crystal; functional; remark; adsorption energy at the step's foot, from the free atom (negative if bound) [eV]
single Al adatom at a close-packed step on the Ag(100) surface; RPBE; the same calculation in r2SCAN+rVV10 missed its lab check on metal adatoms; -2.852
single Nb atom adsorbed at an A-type, square-microfaceted step of Cu(111); PBEsol; "the same calculation in r2SCAN+rVV10 missed its lab check on metal adatoms; the adatom is metastable, as it's lower once it enters or rearranges the surface"; -5.271